First-principles data

With r2SCAN, we obtain for LuNi4 (P3112) a calculated density of 10.42 g/cm³, an energy relative to competing phases of 6 meV/atom, an E_coh of 4.93 eV atom⁻¹ and a N(EF) of 0.76 per eV per atom.
Calculations on CaSc2HfTe6 (P-31m) with r2SCAN+rVV10 yield a rigidity modulus of 21 GPa and a Young's modulus of 53 GPa.
With r2SCAN, we obtain for Sr8O7(O2) (Immm) a V/N of 17.0 Å³/atom.
Calculations on YbCo7F16 (C2) with r2SCAN+U (remark: the magnetic order is undecided) yield a maximum local magnetic moment of 2.70 μB, a μ_0M_s of 0.13 T, a magnitude of the spin polarization at the Fermi level of 100 % and an energy of the lowest non-ferromagnetic order relative to the ferromagnetic state of -10 meV per magnetic atom.